We ran r²SCAN + T-matrix and Boltzmann transport on an O substitutional on C in 4H-SiC (4H polytype, C(h) site, q = +2, no phonon-carrier scattering, defect concentration 1×10²⁰ cm⁻³, T = 300 K, RTA) (remark: this method missed its lab check on dopants that give free carriers; the defect's scattering is probably a little low) and found that its phonon frequency (below which 50% of the heat is carried) is 3.3 THz and its phonon mean free path (below which 50% of the heat is carried) is 910 nm.